First-principles data

According to PBEsol, the Y-Hf-Ir-Al compound YHfIr2Al [I-4m2, tetragonal] has a lowest optical phonon at the zone centre (negative if imaginary) of 90.16 cm⁻¹.
According to r²SCAN+rVV10, SnSc4Te7 (tin scandium telluride) [P-3m1, trigonal] has a lowest optical phonon at the zone centre (negative if imaginary) of 15.62 cm⁻¹.
According to PBEsol, Zn5AuCu2 [I4/mmm] has a lowest optical phonon at the zone centre (negative if imaginary) of 79.49 cm⁻¹ and a resistivity from phonons at 300 K (along c) of 4.876 μΩ cm.
According to HSE03, Ba4SSe3 [P4/mmm, tetragonal] has a lowest optical phonon at the zone centre (negative if imaginary) of 40.48 cm⁻¹.
At the r²SCAN level, AgCuTl2Te4 (silver copper thallium telluride) [I-4, tetragonal] shows a lowest optical phonon at the zone centre (negative if imaginary) of 33.27 cm⁻¹, a mean lattice thermal conductivity at 300 K of 2.475 W/(m K), a lattice thermal conductivity across the c axis at 300 K of 2.511 W/(m K), a lattice thermal conductivity along the c axis at 300 K of 2.403 W/(m K) and a mean lattice thermal conductivity at 300 K with a single isotope of each element of 2.483 W/(m K).
At the CHGNet 0.3.0 (machine-learned potential) level, inverse perovskite SnCa3O (-4.5% uniaxial deformation along [111], cell otherwise fixed) shows a lowest optical phonon at the zone centre (negative if imaginary) of -127.3 cm⁻¹.
According to PET-OMat-S (machine-learned potential), the Nb-Ru-Cu compound NbRu2Cu [P4/mmm, tetragonal] has a lowest optical phonon at the zone centre (negative if imaginary) of 131.7 cm⁻¹.
At the r²SCAN+D3(BJ) level, β-GaSe [P63/mmc] shows a lowest optical phonon at the zone centre (negative if imaginary) of 17.91 cm⁻¹.